## H-passivated Si(001)-2×1, band of the Si-B stretch of BH2 bonded to two Si (mixed with the motion of the slab's own bonds; the lower in wavenumber of 2 such; one mode per cell) at the reacting site after the step BH3(g) + H* → BH2* + H2(g) (at a surface Si atom), cell area 2.4 nm²
r²SCAN+rVV10 results
remark: not checked against measurements; this method's intensities are noisy on Si and Ge, and weak ones by twofold or more; the product may have lower forms
infrared intensity (per cell, field normal to the surface): 1.2 km/mol

## (101)-oriented alpha-cristobalite SiO2 with 4.9 Q3 Si-OH surface sites per nm², band of the O-H stretch of OH bonded to Si (3 modes per cell) at the reacting site before the step O-H* + HfCl4 → O-HfCl3* + HCl, cell area 1.6 nm²
rev-vdW-DF2 results
remark: not checked against measurements
infrared intensity (per cell, field normal to the surface): 8.3 km/mol

## β-Si3N4(0001) with 6.0 NH2/nm² and 6.0 NH/nm², band of the rock of NH2 bonded to two Si (one mode per cell) at the reacting site before the step N-MoF5* + NH3 → N-MoF4(NH2)* + HF (earlier: MoF6 binds at N-H and loses F as HF; one surface proton had also moved), cell area 1.5 nm²
r²SCAN+rVV10 results
remark: not checked against measurements; less sure, as it couples to atoms that were held
infrared intensity (per cell, field normal to the surface): 1.7 km/mol